Simulation summary

clean W(110) surface, reaction [C3H5O]* + Hf(NMe2)4 → NMe2* + [C3H5O]Hf(NMe2)3* (Hf(NMe2)4 = tetrakis(dimethylamido)hafnium) at a full inhibitor layer of acetone (bound by acetone → C3H5O* + ½ H2; 4.7 per nm²), less one molecule per cell,, 1.48 nm² cell / rev-vdW-DF2//r²SCAN+rVV10 (remark: not checked against measurements; an unconfirmed saddle) / apparent barrier (transition state vs. separated reactants): 1.06 eV / activation energy from the adsorbed state: 1.85 eV